Compound, Symmetry, System, Theory, Remark, Result, experiment
fluorite CdF2, Fm-3m, "+2% biaxial strain in the (111) plane, other dimensions held", GGA-PBE, -, lowest ω_opt(Γ) (< 0 if imaginary) 167.3 cm-1; ⟨ε∞⟩ 2.832; orientationally averaged refractive index in the long-wavelength limit 1.683; birefringence (ne − no) 0.003, "unstrained CdF2 (Fm-3m): refractive index = 1.56 (at 589 nm, 298 K); unstrained CdF2 (fluorite, Fm-3m): electronic permittivity = 2.4 (80 K)"
SiP2O7, P63/m, "biaxial ε∥ = +2%, (0001) plane", GGA-PBEsol, doubtful, reciprocal of the direction-averaged inverse hole effective mass 1.820 m0, -
ordered MoTe1.5S0.5, -, "sheet, biaxial in-plane strain ε = +1.2%", LDA, doubtful, E_vac − E_VBM 4.96 eV, -
ordered RuGe0.5Si0.5, P21, "biaxial ε∥ = +1%, (001) plane", PET-OMat-S (machine-learned potential), -, cell volume per atom 14.1 Å³ per atom, -
FePt2Ni, P4/mmm, "(110) biaxial strain, ε∥ = +3%, ε⊥ = 0", GGA-PBE, -, magnetic moment 1.21 μB/atom, -
KBiHf2O6, P4/mmm, -, LAK, -, calculated VBM–CBM gap 2.77 eV, -
B1 CdS, -, -, PBE+D3(BJ), -, ΔE relative to the WZ phase 49.27 meV/atom, -
2H-Si0.5Ge0.5, -, -, HSE06@PBE, -, calculated minimum direct energy gap 0.993 eV, -
Hf3Nb3Al6C10, P-3m1, -, AM05, -, electronic DOS in a window of about ±0.4 eV centered on the Fermi energy 0.197 states/eV per atom, -
LiYPCl, R3m, "biaxial ε∥ = +0.75%, (0001) plane", r²SCAN+rVV10, -, electron effective mass 0.82 m0, -
WVC2, Pmm2, -0.75% biaxial strain in the (100) plane, GGA-PBE, -, a-axis lattice constant 2.786 angstrom; unit-cell parameter b 2.859 angstrom; unit-cell parameter c 4.943 angstrom; crystallographic density Dx 10.91 g cm⁻³; mean nearest-neighbor separation 2.149 angstrom; shortest W–neighbor distance in the first coordination shell 2.169 angstrom, -
CoPd2Si6, Immm, -, GGA-PBE, -, electronic DOS in a window of about ±0.2 eV centered on the Fermi energy 0.234 states/eV per atom, -
Rb4SnS4, P-43m, -, GGA-PBEsol, -, static εr 8.7, -
CrNiSe2, P-3m1, -, GGA-PBEsol, -, formation energy per atom -0.31 eV per atom, -
InBP2, P-4m2, -, PET-OMAD-S (machine-learned potential), -, cell volume per atom 17.5 Å³ per atom, -
cubic Laves phase ScAl2, -, -, GGA-PBE, -, Poisson's ratio (Voigt–Reuss–Hill average) 0.190; longitudinal wave velocity of the polycrystalline aggregate 7.744 km s⁻¹; shear sound speed (polycrystalline) 4.793 km s⁻¹; Debye temperature from elastic constants 598.2 K, -
AsGaAlP3, P3m1, -, GGA-PBEsol, -, crystallographic density Dx 3.377 g cm⁻³; mean nearest-neighbor separation 2.369 angstrom; a-axis lattice constant 3.837 angstrom; unit-cell parameter c 10.20 angstrom; avg. NN distance at the As site (4 neighbors) 2.558 angstrom, -
BiIn2GaO6, R3, -, SevenNet-l3i5 (machine-learned potential), -, G_VRH 50.44 GPa; Young's modulus (Voigt–Reuss–Hill average) 135.6 GPa; elastic stiffness constant C11 242.0 GPa; elastic stiffness constant C12 132.0 GPa; elastic stiffness constant C13 102.6 GPa; elastic stiffness constant C33 177.2 GPa, -
BN, Fmm2, -, vdW-DF-cx, -, lowest ω_opt(Γ) (< 0 if imaginary) 702.7 cm-1, -
Fe3Ni3AlSb, Amm2, -, GGA-PBEsol, -, calculated VBM–CBM gap 0.00 eV, -
Mg2PbSn2S5, I4/mmm, "biaxial ε∥ = +2%, (001) plane", PET-OMat-S (machine-learned potential), -, cell volume per atom 23.8 Å³ per atom, -
KLi2FeO3, Cmcm, -, r²SCAN, -, magnetic moment 0.00 μB/atom, -
Be3ZnO4, Amm2, -, GGA-PBE, without LO-TO splitting, highest-frequency Γ mode without LO–TO splitting 885 cm-1, -
Li3Ag, I4/mmm, -, GGA-PBEsol, -, cell volume per atom 16.1 Å³ per atom, -
Pb2ZrSnO6, P4mm, "P4mm ordered phase, 33% dissimilar pairs", r²SCAN, -, energy relative to the I4mm ordering 11.40 meV/atom, -
ordered InP0.25As0.75, R3m, -, GGA-PBEsol, -, cell volume per atom 27.5 Å³ per atom, -
GeSiCSn, P3m1, "biaxial ε∥ = +1.6%, (0001) plane", PET-MAD-S 1.6 (machine-learned potential), -, cell volume per atom 19.0 Å³ per atom, -
FeNi5O6, C2/m, "biaxial ε∥ = +1%, (001) plane", GGA-PBE, not the ground state, d_max from Fe to its first coordination shell 2.153 angstrom; lattice strain perpendicular to the (001) planes -1.133 %, -
Sn3P4, P63/m, -, LDA, -, G_VRH 13.90 GPa; Young's modulus (Voigt–Reuss–Hill average) 37.75 GPa; elastic stiffness constant C11 60.80 GPa; elastic stiffness constant C12 38.49 GPa; elastic stiffness constant C13 29.24 GPa; elastic stiffness constant C33 86.40 GPa, -
Cu3PdN, Pm-3m, "biaxial ε∥ = +3%, (110) plane", WC, -, electronic DOS in a window of about ±0.2 eV centered on the Fermi energy 0.105 states/eV per atom; E(ε) − E(0) 14.81 meV/atom, -
EuTe, Fm-3m, -, WC, doubtful, electronic DOS in a window of about ±0.2 eV centered on the Fermi energy 0.526 states/eV per atom; spin polarisation in the vicinity of the Fermi level 83.20 %, -
TaNb2VO10, Amm2, -, GGA-PBEsol, -, cell volume per atom 16.3 Å³ per atom, -